First-principles data

IrNiHf4 in F-43m, cubic
functional: r2SCAN
net moment: 0.00 μB/atom

AuZr2 in I4/mmm, tetragonal
functional: r2SCAN
net moment: 0.00 μB/atom

SnTlP in P63mc, hexagonal
functional: r²SCAN+rVV10
net moment: 0.00 μB/atom

SnZn2Se4 in I-4, tetragonal
functional: r2SCAN
net moment: 0.00 μB/atom

YRhGa in Pnma
functional: r2SCAN
net moment: 0.00 μB/atom

Zr4InSe8 in R-3m, rhombohedral
functional: r²SCAN+rVV10
net moment: 0.00 μB/atom

ThCr2Si2-type Cu2BaS2
functional: r2SCAN
net moment: 0.00 μB/atom

SrLaCuSi3 in Cmmm
functional: r2SCAN
net moment: 0.00 μB/atom

ZrFeF6 in R-3, rhombohedral
functional: r2SCAN
net moment: 0.00 μB/atom

SnY5Te4 in I4/m, tetragonal
functional: r2SCAN
net moment: 0.00 μB/atom

CdInPS in R3m
functional: r2SCAN
net moment: 0.00 μB/atom

Co3P in I-4, tetragonal
functional: r2SCAN
net moment: 0.94 μB/atom

ReWZr in Imma, orthorhombic
functional: r2SCAN
net moment: 0.00 μB/atom

Cu2GeTeS2 in Imm2, orthorhombic
functional: r2SCAN
net moment: 0.00 μB/atom

NdOCl in P4/nmm, tetragonal
functional: HSE06
remark: 4f moments left out
net moment: 0.00 μB/atom

A15 Ta3Au in Pm-3n
functional: r2SCAN
remark: the magnetic order is undecided
net moment: 0.11 μB/atom

V2TiO7 in Pa-3, cubic
functional: HSE06
net moment: 0.00 μB/atom

HgK2GeTe4 in I-42m, tetragonal
functional: HSE06
net moment: 0.00 μB/atom

ilmenite-type VCuO3 in R-3, rhombohedral
functional: r²SCAN+U
net moment: 0.00 μB/atom

Nb2Ti6La5Li3O26 in P2, monoclinic
functional: r²SCANh
net moment: 0.00 μB/atom

Ag2CuSbTe4 in I-42m
functional: r²SCAN+rVV10
net moment: 0.00 μB/atom

Zn2BaO3 in Cmc21, orthorhombic
functional: r2SCAN
net moment: 0.00 μB/atom

P2H in C2/m, monoclinic
functional: r²SCAN+rVV10
net moment: 0.00 μB/atom

Sc4GeTe3 in Cmmm, orthorhombic
functional: PBEsol
net moment: 0.00 μB/atom

Hg2Mg3Se5 in I-4m2, tetragonal
functional: HSE06
net moment: 0.00 μB/atom

Nb2CuTe4 in Pm, monoclinic
functional: r²SCAN+rVV10
net moment: 0.00 μB/atom

Pt2La3 in R-3, rhombohedral
functional: r2SCAN
net moment: 0.00 μB/atom

eta-AuSn4 in Ccce
functional: r2SCAN
net moment: 0.00 μB/atom

La2(CN2)3 in C2/m
functional: HSE06
net moment: 0.00 μB/atom

Ti3PbO7 in P21/m, monoclinic
functional: r2SCAN
net moment: 0.00 μB/atom

PtMnSb6 in C2/m, monoclinic
functional: r2SCAN
net moment: 0.00 μB/atom

Zr2Sb in I4/mmm, tetragonal
functional: r2SCAN
net moment: 0.00 μB/atom